[r2SCAN meta-GGA] Hf2S (P-3m1), (11-20) surface, 5.1 Å film: mean distance to the nearest neighbour = 2.529 Å, distance between the film's outermost nuclei = 3.971 Å, shortest distance between two atoms = 2.494 Å
[HSE06+D3] InSbS3 (C2/m), two-dimensional (2D) nanosheet, 1-layer: mean distance to the nearest neighbour = 2.520 Å, height between the outermost atoms = 6.501 Å, lattice constant a = 3.969 Å, lattice constant b = 6.442 Å
[r2SCAN meta-GGA] NbW4Mo (Amm2), (010) surface, 9.5 Å film: mean distance to the nearest neighbour = 2.604 Å, distance between the film's outermost nuclei = 7.864 Å, shortest distance between two atoms = 2.452 Å
[r2SCAN meta-GGA] VNiGe (001) (P2_1/m), slab thickness = 20.1 Å: mean distance to the nearest neighbour = 2.401 Å, distance between the film's outermost nuclei = 18.03 Å, shortest distance between two atoms = 2.309 Å
[r2SCAN meta-GGA] Ti3Pd4In2 (10-10) (P-3m1), slab thickness = 11.5 Å: mean distance to the nearest neighbour = 2.670 Å, distance between the film's outermost nuclei = 10.35 Å, shortest distance between two atoms = 2.591 Å
[HSE06 hybrid DFT] RbLi2F3 (100) (I4/mmm), slab thickness = 3.9 Å: mean distance to the nearest neighbour = 1.964 Å, distance between the film's outermost nuclei = 2.172 Å, shortest distance between two atoms = 1.785 Å
[r2SCAN meta-GGA] BaCu2GaS4 (I-42m), (100) surface, 6.3 Å film: mean distance to the nearest neighbour = 2.346 Å, distance between the film's outermost nuclei = 5.729 Å, shortest distance between two atoms = 2.211 Å
[r2SCAN meta-GGA] Y5SiSe4 (I4/m), (100) surface, 13.6 Å film: mean distance to the nearest neighbour = 2.800 Å, distance between the film's outermost nuclei = 13.12 Å, shortest distance between two atoms = 2.724 Å